Computed values

| Formula | Symmetry | System | Theory | Result |
|---|---|---|---|---|
| ordered WSe0.5Te1.5 | P3m1, trigonal | -0.8% biaxial strain parallel to (0001) | rev-vdW-DF2 | strain energy per atom 1.939 meV atom⁻¹; ⟨σ_∥⟩ (tension positive) -1.381 GPa |
| Ag2AsO3F | C2/c, monoclinic | under uniaxial strain of -3% in the [100] direction | GGA-PBEsol | strain energy per atom 1.188 meV atom⁻¹; applied uniaxial stress (σ > 0 for tension) -0.751 GPa |